DFT results

When WC-type molybdenum monocarbide is calculated with TM, the calculated VBM–CBM gap is 0.00 eV. Measurements on MoC (phase not stated) find a band gap of 0 eV (a metal, no gap).